Computed values

compound & space group & functional & remark & formation energy [eV/atom] \\
\hline
SnPt$_3$S$_2$Se$_6$ & Pm, #6 & r2SCAN+D3(BJ) & - & -0.46 \\
TiNi$_4$Al$_5$ intermetallic & P4/mmm, #123 & PET-OMat-S (machine-learned potential) & - & -0.61 \\
lanthanum platinum arsenide (La$_2$PtAs) & Cmcm, #63 & SevenNet-l3i5 (machine-learned potential) & - & -1.37 \\
Na2Li2ZrS3O & Cm & AM05 & doubtful: it includes the strain energy of another functional's geometry & -1.62 \\
SrMg$_5$SeS$_5$ & P1, #1 & DFT-PBEsol & - & -1.52 \\
lanthanum yttrium antimonide (La$_2$YSb$_2$) & P4/mbm, #127 & DFT-PBEsol & - & -1.07 \\
TaWMo$_2$ intermetallic & Imm2, #44 & SevenNet-l3i5 (machine-learned potential) & - & -0.15 \\
RbCrVCl6 & P312 & DFT (LDA) & doubtful: it includes the strain energy of another functional's geometry & -1.59 \\
titanium vanadium boride (Ti$_3$VB$_4$) & Cm, #8 & DFT-r2SCAN & - & -0.88 \\
Ti$_6$AsPO & Cm, #8 & MACE-MPA-0 (machine-learned potential) & - & -1.25 \\
Rb$_2$Cd$_2$OSe$_2$ & C2/m, #12 & DFT-PBEsol & - & -1.00 \\
GaAl4P2As3 & I-4m2 & GAM & doubtful: it includes the strain energy of another functional's geometry & 0.03 \\